Task: estimate the r2SCAN meta-GGA result for an O atom (bonded to 2 Ga at 1.83 to 1.84 Å) in amorphous Ga-Zn oxide (Ga:Zn = 2:1) (defect-free, quenched sample 7) (remark: such values missed their lab check; a learned potential made the glass).
Answer: ¹⁷O quadrupole coupling C_Q (eQV_zz/h) -5.81 MHz and electric field gradient asymmetry parameter 0.43

Task: estimate the ωB97M-V//ωB97X-D3(BJ) result for gaseous PdF(hfac) (name: fluoro(hexafluoroacetylacetonato)palladium) (remark: not checked against measurements; spin-contaminated).
Answer: vertical photodetachment energy of the anion 4.11 eV

Q: What does r2SCAN meta-GGA give for an In atom (neighbours O at 2.07, 2.16, 2.19, 2.25 and 2.32 Å; nearest metal Ga at 2.97 Å; 2.25 Å from the defect) at an O vacancy holding one H (charge 0; as H on metal; the missing O was bonded to 2 In and 2 Zn; nearest metals In at 1.9 Å, Zn at 2.2 Å, In at 2.3 Å, Zn at 2.3 Å and In at 3.3 Å) in amorphous phase of In-Ga-Zn-O with 4:2:3 cation stoichiometry (remark: not checked against measurements; a learned potential made the glass; this method's Ga and In couplings were 30 to 70% too small in two measured radicals; the isotropic part lacks core polarization; this form is never the stable one in HSE06)?
A: The isotropic hyperfine interaction with the indium-115 nucleus is 1034 MHz, the ¹¹⁵In A-tensor principal value (smallest by absolute value) is 996 MHz, the middle eigenvalue of the In-115 hyperfine matrix (ordered by magnitude) is 997 MHz and the largest-magnitude eigenvalue of the In-115 hyperfine matrix is 1109 MHz.

Task: estimate the harmonic transition-state theory on rev-vdW-DF2 result for the reaction Si2H6* → 2 SiH3* on Si-terminated tetragonal WSi2(112) precovered with 4.0 N(CH3)2 per nm² (1.24 nm² surface supercell) (remark: this method missed its lab check on clean surfaces' barriers; DFT didn't follow the whole path).
Answer: log10 of the forward rate constant in s⁻¹ at 200 °C -2.4, log10 of the forward rate constant in s⁻¹ at 300 °C -0.2, log10 of the forward rate constant in s⁻¹ at 400 °C 1.3, log10 of the reverse rate constant in s⁻¹ at 300 °C, per site at unit coverages -3.6 and log10(reaction probability per collision from the gas) at 300 °C, site blocking by the layer ignored -12.9

Task: estimate the DD-r2SCAN result for a C substitutional on O paired with a vacancy on the O sublattice in beta-gallium sesquioxide (C2/m) (3-fold Ga-coordinated O site (mean distance 1.91 Å) and 4-fold Ga-coordinated O site (mean distance 2.01 Å), total magnetic moment 1 μB for q = +1 and 0 μB for q = 0, metastable configuration for q = +1) (remark: one charge is never the lowest (negative U); the host also self-traps holes; such barriers missed their lab check, and real ones can be far lower).
Answer: Marcus barrier height for hole trapping at the defect with charge 0 0.58 eV

Task: estimate the r2SCAN meta-GGA result for a P substitutional on N paired with a vacancy on the Ga sublattice in wurtzite gallium mononitride (P6<sub>3</sub>mc) (charge -3, atom: P with 3 Ga at 2.23 to 2.24 Å, part of the defect).
Answer: ground-state Bader charge of P -0.80 e

Q: What does r2SCAN meta-GGA give for an O atom (bonded to 1 In and 2 Ga; 3.44 Å from the defect) at an O vacancy with two H 2.1 and 4.1 Å away (charge +2; as one H on metal and a hydroxyl; the missing O was bonded to 1 In and 2 Ga; the metals nearest to the vacant site are Ga at 2.4 Å, In at 2.5 Å, Ga at 2.6 Å, In at 3.2 Å and In at 3.3 Å) in amorphous In-Ga-Zn oxide (In:Ga:Zn = 3:2:1) (remark: such values missed their lab check; a learned potential made the glass)?
A: The ¹⁷O quadrupole coupling C_Q (eQV_zz/h) is 4.14 MHz and the electric field gradient asymmetry parameter is 0.68.

Q: What does RPBE//rev-vdW-DF2 give for the surface reaction Ta(CH<sub>3</sub>)(NH)Cl<sub>2</sub>* → Ta(CH<sub>3</sub>)Cl<sub>2</sub>* + NH* on the N termination of ε-phase TaN(10-11) (remark: the saddle has no imaginary mode on a rigid slab; the barrier may be far too high, as the path may not begin at the reactant's lowest pose)?
A: The forward activation barrier from the adsorbed reactant is 0.98 eV.

Task: estimate the r2SCAN meta-GGA result for a single interstitial Ag atom in a-Al<sub>2</sub>O<sub>3</sub> (defect charge +1, energetically preferred site of each cell, arithmetic mean over cells) (remark: a learned potential made the glass).
Answer: q<sub>Bader</sub>(Ag) 0.62 e and total magnetisation 0.0 μB

Task: estimate the r2SCAN meta-GGA result for a Mg substitutional on Al paired with a S substitutional on N in wurtzite aluminium nitride (charge 0, atom: S with 3 Al at 2.19 Å and 1 Mg at 2.34 Å, part of the defect).
Answer: ground-state Bader charge of S -1.66 e

Q: What does HSE06 on r2SCAN geometries give for an In atom (bonded to 6 O at 2.09 to 2.54 Å) in amorphous phase of In-Ga-Zn-O with 3:1:1 cation stoichiometry (melt-quench model no. 8, without defects) (remark: such values missed their lab check, which had only other elements; a learned potential made the glass; the sign means little, as η is near 1)?
A: The nuclear quadrupole interaction constant C_Q(¹¹⁵In) is 195 MHz.

Q: What does HSE06 (partly with r2SCAN force constants) + T-matrix and Boltzmann transport give for an interstitial Ti atom in cubic boron monophosphide (net charge: +1, unpaired electrons: 3, free-carrier scattering omitted) (remark: the same calculation in r2SCAN missed its lab check on dopants that give free carriers; leaves out scattering by the defect's spin or reorientation)?
A: The defect concentration at which κ<sub>latt</sub>(300 K) is 10% below its defect-free value is 3.5e+18 cm^-3 and the defect concentration at which κ<sub>latt</sub>(300 K) is 50% below its defect-free value is 4.7e+19 cm^-3.

Q: What does r2SCAN with HSE06 band edges give for a C substitutional on Ga in Ga<sub>7</sub>AlAs<sub>8</sub> (F-43m) (ordered alloy, Wyckoff position 4a, coordinated by 4 As at an average distance of 2.46 Å, chemical potentials referenced to the elemental phases) (remark: not checked against measurements)?
A: The formation energy (E<sub>F</sub> = E<sub>g</sub>/2) is 4.94 eV and the thermodynamically stable charge state at E<sub>F</sub> = E<sub>VBM</sub> + E<sub>g</sub>/2 is 1 e.

Q: What does r2SCAN meta-GGA give for W at the coincidence interface of Ir(111) with Al-terminated α-Al2O3(0001) (substituting on the most open Ir site, one solute atom per 0.77 nm², matched at 3:1 surface cells, rotated by 30°, Al2O3 strained by -1.1% and -1.1%) (remark: not checked against measurements; an idealized interface, with no sites tried inside the Al2O3; the cell's two interfaces act on each other across the thin layer)?
A: The segregation energy relative to a substitutional site in bulk Ir (negative = favorable segregation) is 0.50 eV.

Task: estimate the PBEsol on r2SCAN geometries result for Ta-site Hf in amorphous Ta<sub>50</sub>Si<sub>20</sub>N<sub>30</sub> (site average) (remark: not checked against measurements; a learned potential made the glass; sites were chosen for an easy hop of the host's atom).
Answer: energy gained on bringing a Ta vacancy from far away to a neighbouring site 0.24 eV, activation barrier for a jump into an adjacent vacant Ta site 1.38 eV and activation energy of the vacancy hop relative to that of Ta itself (difference in barriers minus vacancy binding) -0.63 eV

Task: estimate the RPBE//rev-vdW-DF2 result for NO adsorbed on Ru(0001) precovered with 1.3 dmpd per nm² (1.59 nm² cell, dmpd: 2,4-dimethylpentadienyl) (remark: the same calculation in rev-vdW-DF2 missed its lab check on clean surfaces; the clean surface's cell may differ in width).
Answer: change in adsorbate binding energy from the clean surface (positive = weakened, negative = strengthened) -0.17 eV

Q: What does rev-vdW-DF2 give for an ordered monolayer of the thiol C7H8S (R-SH → RS* + ½ H2, R = benzyl) on pristine Rh(111) (coverage 3.22 molecules nm⁻², 1 per surface cell) (remark: this kind of calculation missed its lab check; such changes were mostly too negative)?
A: The change in work function after coating (Δφ) is -1.39 eV.

Q: What does rev-vdW-DF2 give for BOC(CF<sub>3</sub>)(CHC(CF<sub>3</sub>)(O)) on Ir(100)?
A: The net Bader charge of the adsorbate is -0.51 e, the work function change upon adsorption at one adsorbate per 1.86 nm² is 0.19 eV and the wavenumber of the stiffest harmonic adsorbate mode is 3046 cm^-1.

Task: estimate the r2SCAN-D4//ωB97X-D3(BJ) result for the gas-phase insertion reaction of SiF<sub>2</sub> with VOCl<sub>3</sub> giving VO(SiClF<sub>2</sub>)Cl<sub>2</sub> (remark: the same calculation in ωB97M-V missed its lab check on transition metals' reaction enthalpies; a species has a lower, rearranged form).
Answer: H(products) − H(reactants) at 298 K -116.3 kJ mol⁻¹

Task: estimate the r2SCAN ΔSCF on r2SCAN+rVV10 geometries result for a C atom (bonded to H, 2 C and Mg; one of 2 alike) of intact adsorbed MgCp2 on pristine W(110) (surface concentration Γ = 0.88 nm⁻²) (remark: not checked against measurements; partly dissociated, with a bond stretched by over 18%).
Answer: core-level C 1s binding-energy shift (relative to C bonded to H, 2 C and Mg in gaseous MgCp2, after adding the adsorbate-free surface's work function) -0.77 eV, initial-state part of the C 1s shift (relative to C bonded to H, 2 C and Mg in gaseous MgCp2, after adding the adsorbate-free surface's work function) 1.68 eV and final-state (screening) part of the C 1s shift (relative to C bonded to H, 2 C and Mg in gaseous MgCp2, after adding the adsorbate-free surface's work function) -2.45 eV

Task: estimate the HSE06 hybrid DFT result for a C substitutional on N paired with a Ge substitutional on Si in beta-trisilicon tetranitride (P6<sub>3</sub>/m) (ground-state configuration in each charge state) (remark: not checked against measurements).
Answer: P<sub>min</sub> (q = -1, E<sub>F</sub> at VBM), lowest principal value of the elastic dipole tensor P<sub>ij</sub> (P > 0 for expansion) 6.5 eV, elastic dipole tensor, middle principal component, q = -1, E<sub>F</sub> at VBM, positive if the defect expands the lattice 14.8 eV and largest principal value of the elastic dipole tensor in charge state -1 with the Fermi level at the VBM (positive for lattice expansion) 15.7 eV

Task: estimate the LAK on r2SCAN geometries result for InAlP<sub>2</sub> (P-4m2) with a substitutional C concentration of 3.4×10²⁰/cm³ (3.12% of In lattice sites) (long-range-ordered alloy, q = 0 dopant with periodic images, r2SCAN lattice of the undoped host, site point group m, no SOC) (remark: not checked against measurements; another form is close in energy, and other methods may prefer it).
Answer: calculated centroid of the second-lowest majority-spin impurity band in the band gap, measured from the valence band maximum 2.05 eV, calculated bottom of the second-lowest majority-spin impurity band in the gap above the valence band edge 1.80 eV, calculated top edge of the second-lowest spin-majority impurity band in the band gap relative to the valence band maximum 2.23 eV, electron occupancy of the next-to-lowest majority-spin impurity band in the gap 0.0 %, C character of the second-lowest majority-spin impurity band in the band gap 12 % and proportion of the second-lowest in-gap impurity band localised on the neighbours of C (majority spin) 28 %

Q: What does r2SCAN + T-matrix and Boltzmann transport give for a Cu substitutional on Si in 4H-carborundum (P6<sub>3</sub>mc) (4H structure, h site of the Si sublattice, defect charge -2, 1 unpaired e⁻, scattering by free carriers omitted, mean over directions) (remark: this method missed its lab check on dopants that give free carriers; the defect's scattering is probably a little low; leaves out scattering by the defect's spin or reorientation; rough, as its electronic state depends on the k-points; sensitive to a small gap between the defect's levels)?
A: The defect concentration at which κ<sub>latt</sub>(300 K) is 10% below its defect-free value is 1.7e+18 cm^-3 and the defect concentration at which κ<sub>latt</sub>(300 K) is 50% below its defect-free value is 4e+19 cm^-3.

Task: estimate the DFT-LDA result for a Janus monolayer of SnS-type SiGeTe<sub>2</sub> with the SiTe half above and the GeTe half below (fixed-lattice uniform reversal) (remark: not checked against measurements).
Answer: transition barrier between opposite polarization states 12.12 meV per 4-atom cell